DFT results

amorphous indium gallium zinc oxide with an atomic ratio of In:Ga:Zn = 5:1:6, O atom (bonded to 1 In and 3 Zn at 1.99 to 2.11 Å), sample 4, generated by quenching, no defect introduced
functional: LAK on r²SCAN geometries
remark: such values missed their lab check; a learned potential made the glass
C_Q(¹⁷O): -2.25 MHz

low-density a-InGaZnO4 (ρ = 5.24 g/cm³), O atom (bonded to 2 In and 2 Zn; 3.56 Å from the defect) at an O vacancy (charge +2; the missing O was bonded to 1 In, 1 Ga and 1 Zn; nearest metals In at 2.2 Å, Zn at 2.2 Å, Ga at 2.8 Å, Zn at 3.1 Å and In at 3.5 Å)
functional: LAK on r²SCAN geometries
remark: such values missed their lab check; a learned potential made the glass; includes a lasting rearrangement of the glass
C_Q(¹⁷O): -2.87 MHz

In2O3 (amorphous), O atom (neighbours In at 2.09 Å (which has 4 O), In at 2.12 Å (5 O), In at 2.20 Å (7 O), In at 2.54 Å (5 O); 2.68 Å from the defect) at interstitial H (charge -1; as H on metal; nearest metals In at 1.9 Å, In at 1.9 Å, In at 2.7 Å, In at 2.7 Å and In at 3.4 Å)
functional: r2SCAN
remark: such values missed their lab check; a learned potential made the glass; usually not the lowest form at this charge; includes a lasting rearrangement of the glass
C_Q(¹⁷O): 2.06 MHz
quadrupolar asymmetry: 0.47

amorphous indium gallium zinc oxide with an atomic ratio of In:Ga:Zn = 2:2:1, O atom (bonded to 3 In and 1 Zn; 2.70 Å from the defect) at interstitial H (charge -1; as a hydroxyl; nearest metals In at 2.5 Å, In at 2.7 Å, Ga at 2.8 Å, In at 2.8 Å and In at 2.9 Å)
functional: LAK on r²SCAN geometries
remark: such values missed their lab check; a learned potential made the glass; metals trap two of the electrons, and in HSE06 such forms are almost never as stable as charge +1
C_Q(¹⁷O): 1.61 MHz

amorphous In-Ga-Zn oxide (In:Ga:Zn = 1:1:4), O atom (bonded to 1 Ga and 3 Zn at 1.82 to 2.01 Å), defect-free, quenched sample 3
functional: r²SCAN with semicore states
remark: such values missed their lab check; a learned potential made the glass
C_Q(¹⁷O): -2.93 MHz

amorphous indium gallium zinc oxide with an atomic ratio of In:Ga:Zn = 3:1:2, O atom (bonded to 1 In, 1 Ga and 2 Zn at 1.95 to 2.18 Å), sample 6, generated by quenching, no defect introduced
functional: r2SCAN
remark: such values missed their lab check; a learned potential made the glass
C_Q(¹⁷O): 0.75 MHz
quadrupolar asymmetry: 0.72

non-crystalline Ga-Zn oxide of metal composition Ga:Zn = 5:1, O atom (bonded to 2 Ga and 1 Zn at 1.88 to 1.99 Å), sample 2, generated by quenching, no defect introduced
functional: HSE06 on r²SCAN geometries
remark: such values missed their lab check; a learned potential made the glass
C_Q(¹⁷O): 3.06 MHz

amorphous indium gallium zinc oxide with an atomic ratio of In:Ga:Zn = 4:2:3, O atom (bonded to 4 In; 3.17 Å from the defect) at an O vacancy holding two H (charge +2; as one H on metal and a hydroxyl; the missing O was bonded to 3 In; nearest metals In at 2.0 Å, In at 2.2 Å, In at 2.2 Å, Ga at 3.0 Å and Zn at 3.1 Å)
functional: HSE06 on r²SCAN geometries
remark: such values missed their lab check; a learned potential made the glass
C_Q(¹⁷O): 2.93 MHz

amorphous In-Ga-Zn oxide (In:Ga:Zn = 5:1:3), O atom (bonded to 1 In and 2 Ga; 2.95 Å from the defect) at an O vacancy (charge 0; the missing O was bonded to 2 In, 1 Ga and 1 Zn; nearest metals Ga at 1.8 Å, In at 2.1 Å, In at 2.1 Å, Zn at 2.5 Å and Ga at 3.5 Å)
functional: LAK on r²SCAN geometries
remark: such values missed their lab check; a learned potential made the glass
C_Q(¹⁷O): 5.19 MHz

amorphous indium gallium zinc oxide with an atomic ratio of In:Ga:Zn = 3:1:1, O atom (bonded to 3 In and 1 Ga at 1.93 to 2.35 Å) (the higher in coupling of 2 such), sample 2, generated by quenching, no defect introduced
functional: r2SCAN
remark: such values missed their lab check; a learned potential made the glass; the sign means little, as η is near 1
C_Q(¹⁷O): 1.10 MHz
quadrupolar asymmetry: 0.94